Calculated properties

Calculations on CH3CH* → CH2CH* + H* on the Si-terminated TaSi2(10-12) surface with rev-vdW-DF2 yield a d(C–H) at the transition state for the bond being cleaved of 1.58 Å, a ν‡ (magnitude of the imaginary frequency, fixed slab) of 753 cm^-1, a net atomic Bader charges summed over the adsorbate in the transition state of -1.14 e and a zero-point energy contribution to the forward activation barrier of -0.12 eV.
With rev-vdW-DF2, we obtain for the reaction Cu(hfac)(vtms)* → Cu(CF3C(O)CC(CF3)O)(vtms)* + H* on Al-terminated θ-CuAl2(001) (hfac: hexafluoroacetylacetonate, vtms: vinyltrimethylsilane, SiC5H12) (remark: it probably has a faster way to split) a d(C–H) at the transition state for the bond being cleaved of 1.68 Å, a ν‡ (magnitude of the imaginary frequency, fixed slab) of 672 cm^-1 and a zero-point energy contribution to the forward activation barrier of -0.23 eV.
With rev-vdW-DF2, we obtain for CH3N(CH2)CH3* → CH3N(CH2)CH2* + H* on Mo(110) a d(C–H) at the transition state for the bond being cleaved of 1.45 Å, a ν‡ (magnitude of the imaginary frequency, fixed slab) of 1079 cm^-1, a net atomic Bader charges summed over the adsorbate in the transition state of -0.72 e and a zero-point energy contribution to the forward activation barrier of -0.16 eV.
With rev-vdW-DF2, we obtain for the reaction Ru(EtCp)(dmpd)* → Ru(cyclo[C(CH2CH3)CCHCHCH])(dmpd)* + H* on Ru(10-15) (dmpd: 2,4-dimethylpentadienyl) (remark: the barrier may be far too high, as the path may not begin at the reactant's lowest pose) a d(C–H) at the transition state for the bond being cleaved of 1.58 Å, a ν‡ (magnitude of the imaginary frequency, fixed slab) of 698 cm^-1, a net atomic Bader charges summed over the adsorbate in the transition state of -0.54 e and a zero-point energy contribution to the forward activation barrier of -0.16 eV.
With rev-vdW-DF2, we obtain for C2H5* → CH3CH* + H* on Rh(211) a d(C–H) at the transition state for the bond being cleaved of 1.63 Å, a ν‡ (magnitude of the imaginary frequency, fixed slab) of 770 cm^-1, a net atomic Bader charges summed over the adsorbate in the transition state of -0.13 e and a zero-point energy contribution to the forward activation barrier of -0.11 eV.
With rev-vdW-DF2, we obtain for *CH3CH2CH2CH2 → *CH3CH2CH2CH + *H on the Al/Rh-terminated RhAl(110) facet a d(C–H) at the transition state for the bond being cleaved of 1.69 Å, a ν‡ (magnitude of the imaginary frequency, fixed slab) of 708 cm^-1, a net atomic Bader charges summed over the adsorbate in the transition state of -0.41 e and a zero-point energy contribution to the forward activation barrier of -0.12 eV.
Calculations on *CH2 → *CH + *H on the Al/Ni-terminated NiAl(110) facet with rev-vdW-DF2 yield a d(C–H) at the transition state for the bond being cleaved of 1.61 Å, a ν‡ (magnitude of the imaginary frequency, fixed slab) of 778 cm^-1, a net atomic Bader charges summed over the adsorbate in the transition state of -1.28 e and a zero-point energy contribution to the forward activation barrier of -0.09 eV.
With rev-vdW-DF2, we obtain for the reaction CH2CHC* → CHCHC* + H* on Si-terminated Mo3Si(110) a d(C–H) at the transition state for the bond being cleaved of 1.43 Å, a ν‡ (magnitude of the imaginary frequency, fixed slab) of 835 cm^-1, a net atomic Bader charges summed over the adsorbate in the transition state of -1.95 e and a zero-point energy contribution to the forward activation barrier of -0.14 eV.